Simulation summary

Task: estimate the r²SCAN on HSE06 geometries result for Rh at an interstitial site (Rh_i) in monoclinic hafnium oxide (charge +2, spin 1/2, about Ci symmetry, nucleus: O with 4 Hf at 2.18 to 2.28 Å, 2.61 Å from the atom with the most spin, mean of 2 alike).
Answer: local spin population from Voronoi analysis 0.082 electrons